Calculated properties

PBEsol ΔSCF on r2SCAN geometries predicts that a F–Ga defect pair (F_{O}–Ga_{Zr}) in monoclinic ZrO2 (P21/c) (charge -2, on the O site with 3 Zr at 2.05 to 2.16 Å, atom: F with 2 Zr at 2.07 to 2.21 Å, 1 Ga at 2.34 Å and 1 O at 2.46 Å, part of the defect) (remark: such values missed their lab check, which had only other elements) has a F 1s binding energy minus that of fluorine substituting for oxygen in charge state +1 of -1.35 eV.